Simulation summary

Q: What does DFT (PBEsol) give for tetragonal As4 Cd1 Mg1 Sn2 [I-4]?
A: The formation energy from the elements is -0.18 eV per atom.